Q: What does harmonic transition-state theory on r2SCAN+rVV10//rev-vdW-DF2 give for isomerization of the cyclic adsorbate cyclo[C(CH₃)(O)CHCHCHCHCH]* to ring-opened CH₃C(O)CHCHCHCHCH* on Mo(110) (remark: the same calculation in rev-vdW-DF2 missed its lab check on barriers)?
A: The decadic logarithm of the forward rate coefficient in s⁻¹ at 200 °C is 8.8, the decadic logarithm of the forward rate coefficient in s⁻¹ at 300 °C is 9.6, the decadic logarithm of the forward rate coefficient in s⁻¹ at 400 °C is 10.1 and the base-10 logarithm of the reverse reaction rate constant in s⁻¹ at 300 °C is 3.6.

Q: What does harmonic transition-state theory on rev-vdW-DF2 give for the reaction NH2* + O* → NH* + OH* on Si-terminated NbSi2(10-12) (remark: this method missed its lab check on barriers; the surface itself rearranges; the barrier may be too low, as DFT didn't follow the whole path)?
A: The log10 of the forward rate constant in site⁻¹ s⁻¹ at 200 °C and unit coverages is 1.1, the log10 of the forward rate constant in site⁻¹ s⁻¹ at 300 °C and unit coverages is 3.1, the log10 of the forward rate constant in site⁻¹ s⁻¹ at 400 °C and unit coverages is 4.6 and the log10(k_rev/s⁻¹) at 300 °C, per site at unit coverages is 6.7.

Task: estimate the harmonic transition-state theory on rev-vdW-DF2 result for loss of one H from SiH₂OC(CH₃)(CHC(CH₃)(O))* to form SiHOC(CH₃)(CHC(CH₃)(O))* and H* on mixed Co/Si-terminated CoSi(100) (remark: this method missed its lab check on barriers).
Answer: decadic logarithm of the forward rate coefficient in s⁻¹ at 200 °C 9.4, decadic logarithm of the forward rate coefficient in s⁻¹ at 300 °C 10.2 and decadic logarithm of the forward rate coefficient in s⁻¹ at 400 °C 10.8

Q: What does harmonic transition-state theory on RPBE//rev-vdW-DF2 give for the reaction CCH₂CHC* + O* → CCHCHC* + OH* on the Ru(0001) surface?
A: The log10 of the forward rate constant in site⁻¹ s⁻¹ at 200 °C and unit coverages is -2.7, the log10 of the forward rate constant in site⁻¹ s⁻¹ at 300 °C and unit coverages is 0.1, the log10 of the forward rate constant in site⁻¹ s⁻¹ at 400 °C and unit coverages is 2.1 and the log10(k_rev/s⁻¹) at 300 °C, per site at unit coverages is 2.6.

Q: What does harmonic transition-state theory on RPBE//rev-vdW-DF2 give for the reaction CCCCC* → CCCC* + C* on Ir(111)?
A: The decadic logarithm of the forward rate coefficient in s⁻¹ at 200 °C is -1.7, the decadic logarithm of the forward rate coefficient in s⁻¹ at 300 °C is 0.8, the decadic logarithm of the forward rate coefficient in s⁻¹ at 400 °C is 2.5 and the log10(k_rev/s⁻¹) at 300 °C, per site at unit coverages is 1.2.

Q: What does harmonic transition-state theory on rev-vdW-DF2 give for the reaction Al(CH3CH(CH2)CH3)2(hfac)* → Al(CH3CH(CH2)CH3)(hfac)* + CH3CH(CH2)CH3* on Al-terminated θ-CuAl2(001) (hfac: hexafluoroacetylacetonate) (remark: this method missed its lab check on barriers; further bonds break past the saddle)?
A: The decadic logarithm of the forward rate coefficient in s⁻¹ at 200 °C is 7.3, the decadic logarithm of the forward rate coefficient in s⁻¹ at 300 °C is 8.4, the decadic logarithm of the forward rate coefficient in s⁻¹ at 400 °C is 9.1, the log10(k_rev/s⁻¹) at 300 °C, per site at unit coverages is 4.0 and the base-10 logarithm of the reactive sticking coefficient at 300 °C is 0.0.

Q: What does harmonic transition-state theory on optB88-vdW//rev-vdW-DF2 give for the reaction CH2C(CH)OH* → CH2C(CH)O* + H* on Ni(111) (remark: the same calculation in rev-vdW-DF2 missed its lab check on barriers)?
A: The decadic logarithm of the forward rate coefficient in s⁻¹ at 200 °C is 4.4, the decadic logarithm of the forward rate coefficient in s⁻¹ at 300 °C is 5.9, the decadic logarithm of the forward rate coefficient in s⁻¹ at 400 °C is 7.0 and the log10(k_rev/s⁻¹) at 300 °C, per site at unit coverages is 5.9.

Task: estimate the harmonic transition-state theory on RPBE//rev-vdW-DF2 result for the reaction Ni(EtCp)* → Ni(cyclo[C(CHCH3)CHCHCHCH])* + H* on Si-terminated NiSi2(111).
Answer: decadic logarithm of the forward rate coefficient in s⁻¹ at 200 °C 4.9, decadic logarithm of the forward rate coefficient in s⁻¹ at 300 °C 6.4 and decadic logarithm of the forward rate coefficient in s⁻¹ at 400 °C 7.5

Task: estimate the harmonic transition-state theory on r2SCAN+rVV10//rev-vdW-DF2 result for the surface reaction AlH(CH₃)₂I* + TiI₃* → Ti(CH₃)I₃* + AlH(CH₃)I* on the Al-terminated γ-TiAl(110) surface (remark: the same calculation in rev-vdW-DF2 missed its lab check on barriers; an adsorbate has partly split; the energy of spin polarization is rev-vdW-DF2's; only an estimate, as no saddle converged; the slab's lower magnetic state isn't used).
Answer: log10 of the forward rate constant in site⁻¹ s⁻¹ at 200 °C and unit coverages 10.4, log10 of the forward rate constant in site⁻¹ s⁻¹ at 300 °C and unit coverages 10.7 and log10 of the forward rate constant in site⁻¹ s⁻¹ at 400 °C and unit coverages 11.0

Q: What does harmonic transition-state theory on r2SCAN+rVV10//rev-vdW-DF2 give for the reaction Rh(C2H4)2(acac)* + H* → Rh(C2H4)2* + Hacac* on Rh(211) (Hacac: acetylacetone (enol), acac: acetylacetonate) (remark: the same calculation in rev-vdW-DF2 missed its lab check on barriers; only an estimate, as no saddle converged; the slab's lower magnetic state isn't used)?
A: The log10 of the forward rate constant in site⁻¹ s⁻¹ at 200 °C and unit coverages is -0.6, the log10 of the forward rate constant in site⁻¹ s⁻¹ at 300 °C and unit coverages is 2.0 and the log10 of the forward rate constant in site⁻¹ s⁻¹ at 400 °C and unit coverages is 3.9.

Q: What does harmonic transition-state theory on optB88-vdW//rev-vdW-DF2 give for the reaction Ta(CH3)3Cl* + Al(CH3)2Cl2* → Ta(CH3)4Cl* + Al(CH3)Cl2* on Al-terminated Al3Ta(110) (remark: the same calculation in rev-vdW-DF2 missed its lab check on barriers; the saddle is only one stage's, and another may be higher; DFT didn't follow the whole path)?
A: The log10 of the forward rate constant in site⁻¹ s⁻¹ at 200 °C and unit coverages is -9.6, the log10 of the forward rate constant in site⁻¹ s⁻¹ at 300 °C and unit coverages is -6.0, the log10 of the forward rate constant in site⁻¹ s⁻¹ at 400 °C and unit coverages is -3.4 and the log10(k_rev/s⁻¹) at 300 °C, per site at unit coverages is 1.1.

Task: estimate the harmonic transition-state theory on r2SCAN+rVV10//rev-vdW-DF2 result for the reaction SiH2SiH2* → 2 SiH2* on Ni-terminated δ-Ni2Si(100) (axes b < a < c) (remark: the same calculation in rev-vdW-DF2 missed its lab check on barriers).
Answer: decadic logarithm of the forward rate coefficient in s⁻¹ at 200 °C 7.9, decadic logarithm of the forward rate coefficient in s⁻¹ at 300 °C 8.8, decadic logarithm of the forward rate coefficient in s⁻¹ at 400 °C 9.4 and log10(k_rev/s⁻¹) at 300 °C, per site at unit coverages 7.9